[G0W0 with the Bethe-Salpeter equation (from r2SCAN)] hafnium fluoride [C2/c, monoclinic]: lowest direct excitonic transition energy from G₀W₀ and the Bethe–Salpeter equation = 8.22 eV, computed Eb of the optical-gap exciton = 1.54 eV
[G0W0 with the Bethe-Salpeter equation (from r2SCAN)] hafnium(IV) oxide [Pca21, orthorhombic]: lowest direct excitonic transition energy from G₀W₀ and the Bethe–Salpeter equation = 6.08 eV, computed Eb of the optical-gap exciton = 0.71 eV
[G0W0 with the Bethe-Salpeter equation (from r2SCAN)] ZrMo2O8 [C2/c]: lowest direct excitonic transition energy from G₀W₀ and the Bethe–Salpeter equation = 3.96 eV, computed Eb of the optical-gap exciton = 1.04 eV
[G0W0 with the Bethe-Salpeter equation (from r2SCAN)] Cs2Ag2ZrTe4 [C222]: lowest direct excitonic transition energy from G₀W₀ and the Bethe–Salpeter equation = 2.50 eV, computed Eb of the optical-gap exciton = 0.25 eV
[G0W0 with the Wannier-Mott model (from r2SCAN)] NaCl-type magnesium selenide (remark: with the binding by the Wannier-Mott model): lowest direct excitonic transition energy from G₀W₀ and the Bethe–Salpeter equation = 4.25 eV
[G0W0 with the Wannier-Mott model (from r2SCAN)] CuAu-ordered GaAs0.5P0.5 [P-4m2, tetragonal]: lowest direct excitonic transition energy from G₀W₀ and the Bethe–Salpeter equation = 2.07 eV
[G0W0 with the Bethe-Salpeter equation (from r2SCAN)] rock-salt CaO [Fm-3m]: lowest direct excitonic transition energy from G₀W₀ and the Bethe–Salpeter equation = 6.37 eV, computed Eb of the optical-gap exciton = 0.53 eV